Computed values

Q: What does DFT-r2SCAN give for tetragonal TaFePd6 intermetallic in P4/mmm?
A: The calculated density is 12.28 g/cm³, the energy above the convex hull of competing phases is -15 meV atom⁻¹, the cohesive energy is 5.00 eV atom⁻¹ and the DOS at the Fermi level is 0.35 per eV per atom.

Q: What does r2SCAN+rVV10 give for zircon-type lutetium orthovanadate in I41/amd?
A: The calculated density is 6.35 g/cm³, the energy above the convex hull of competing phases is -196 meV atom⁻¹ and the cohesive energy is 6.78 eV atom⁻¹.
Measurements on LuVO4 (I41/amd) find a density of 6.266 g/cm³ (zircon-type, single crystal, 296 K, X-ray density, single-crystal X-ray diffraction).

Task: estimate the DFT-r2SCAN result for chalcopyrite silver aluminium selenide.
Answer: calculated density 4.95 g/cm³, energy above the convex hull of competing phases -51 meV atom⁻¹ and cohesive energy 3.62 eV atom⁻¹
In experiments on it, the density is 5.07 g/cm³ (chalcopyrite, X-ray).

Task: estimate the r2SCAN+U result for SrCaCrNbO6 in Pc.
Answer: calculated density 5.15 g/cm³ and energy above the convex hull of competing phases 13 meV atom⁻¹

Task: estimate the r2SCAN+rVV10 result for δ-strontium metasilicate.
Answer: calculated density 3.89 g/cm³, energy above the convex hull of competing phases 10 meV atom⁻¹ and cohesive energy 6.34 eV atom⁻¹
Experiment gives SrSiO3 (monoclinic, C2/c) a density of 3.65 g/cm³.

Task: estimate the DFT-r2SCAN result for orthorhombic ScAlGe (scandium aluminum germanide) in Cmcm.
Answer: calculated density 4.48 g/cm³, energy above the convex hull of competing phases -23 meV atom⁻¹, cohesive energy 4.47 eV atom⁻¹ and DOS at the Fermi level 0.31 per eV per atom

Q: What does r2SCAN+rVV10 give for defect chalcopyrite cadmium aluminum selenide in I-4?
A: The calculated density is 4.48 g/cm³, the energy above the convex hull of competing phases is -21 meV atom⁻¹ and the cohesive energy is 3.76 eV atom⁻¹.
Measurements on it find a density of 4.54 g/cm³ (defect chalcopyrite).

Q: What does DFT-r2SCAN give for Hf3Ni4Ge4 in Immm?
A: The calculated density is 10.91 g/cm³, the energy above the convex hull of competing phases is 17 meV atom⁻¹, the cohesive energy is 5.52 eV atom⁻¹ and the DOS at the Fermi level is 0.30 per eV per atom.

Q: What does DFT-r2SCAN give for monoclinic aluminium chloride in C2/m?
A: The calculated density is 2.37 g/cm³, the energy above the convex hull of competing phases is -514 meV atom⁻¹ and the cohesive energy is 3.65 eV atom⁻¹.
Experimentally, AlCl3 (C2/m) has a density of 2.47 g/cm³ (298 K) and a cohesive energy of 3.59 eV per atom (heats of formation).

Q: What does DFT-r2SCAN give for monoclinic Tl2(SeO3)3 in P21/c?
A: The calculated density is 5.82 g/cm³, the energy above the convex hull of competing phases is -20 meV atom⁻¹ and the cohesive energy is 3.48 eV atom⁻¹.

Q: What does DFT-r2SCAN give for cubic MoZn3 intermetallic in Pm-3m?
A: The calculated density is 8.66 g/cm³, the energy above the convex hull of competing phases is -42 meV atom⁻¹, the cohesive energy is 2.59 eV atom⁻¹ and the DOS at the Fermi level is 0.21 per eV per atom.

Task: estimate the DFT-r2SCAN result for monoclinic Cd24Zn7MnO32 (cadmium zinc manganese oxide) in Cm.
Answer: calculated density 6.41 g/cm³, energy above the convex hull of competing phases 66 meV atom⁻¹, cohesive energy 3.33 eV atom⁻¹ and DOS at the Fermi level 0.07 per eV per atom

Q: What does DFT-r2SCAN give for triclinic LiMg6RhBe8Si16P32 in P1 (no spin)?
A: The calculated density is 2.48 g/cm³ and the cohesive energy is 4.01 eV atom⁻¹.

Q: What does r2SCAN+U give for GeVO4 in I41md?
A: The calculated density is 5.43 g/cm³ and the energy above the convex hull of competing phases is -1 meV atom⁻¹.

Task: estimate the DFT-r2SCAN result for tetragonal TiGeSb in P4/nmm.
Answer: calculated density 7.13 g/cm³, energy above the convex hull of competing phases -3 meV atom⁻¹, cohesive energy 4.15 eV atom⁻¹ and DOS at the Fermi level 0.41 per eV per atom

Q: What does DFT-r2SCAN give for monoclinic KCu4AsS4 in P21?
A: The calculated density is 4.26 g/cm³, the energy above the convex hull of competing phases is 21 meV atom⁻¹ and the cohesive energy is 3.58 eV atom⁻¹.

Q: What does DFT-r2SCAN give for monoclinic Ba5SrTa36O96 (barium strontium tantalum oxide) in C2?
A: The calculated density is 8.11 g/cm³, the energy above the convex hull of competing phases is 8 meV atom⁻¹ and the cohesive energy is 7.30 eV atom⁻¹.

Q: What does DFT-r2SCAN give for LiFe6Ga6 in Immm?
A: The calculated density is 6.98 g/cm³, the energy above the convex hull of competing phases is -16 meV atom⁻¹, the cohesive energy is 3.76 eV atom⁻¹ and the DOS at the Fermi level is 0.31 per eV per atom.

Task: estimate the r2SCAN+rVV10 result for tetragonal MgCdTe2 (magnesium cadmium telluride) in P-4m2.
Answer: calculated density 4.79 g/cm³, energy above the convex hull of competing phases 3 meV atom⁻¹ and cohesive energy 2.79 eV atom⁻¹

Task: estimate the DFT-PBEsol result for rhombohedral CaHfSb2 (calcium hafnium antimonide) in R-3m.
Answer: calculated density 7.14 g/cm³, energy above the convex hull of competing phases 31 meV atom⁻¹ and DOS at the Fermi level 0.23 per eV per atom

Q: What does DFT-r2SCAN give for orthorhombic Gd2(CN2)NI in Cmmm?
A: The calculated density is 6.71 g/cm³, the energy above the convex hull of competing phases is -26 meV atom⁻¹ and the cohesive energy is 5.79 eV atom⁻¹.

Task: estimate the DFT-r2SCAN result for orthorhombic Ho2AlSi2 (holmium aluminum silicide) in Immm.
Answer: calculated density 6.90 g/cm³, energy above the convex hull of competing phases -7 meV atom⁻¹ and DOS at the Fermi level 0.44 per eV per atom

Task: estimate the DFT-r2SCAN result for monoclinic Ca4Ni3C4N in C2/m.
Answer: calculated density 3.60 g/cm³, energy above the convex hull of competing phases 53 meV atom⁻¹, cohesive energy 5.15 eV atom⁻¹ and DOS at the Fermi level 0.31 per eV per atom

Q: What does vdW-DF3-opt2 give for rhombohedral Sr4Te3 (strontium telluride) in R-3m?
A: The calculated density is 4.35 g/cm³, the energy above the convex hull of competing phases is 60 meV atom⁻¹ and the DOS at the Fermi level is 0.24 per eV per atom.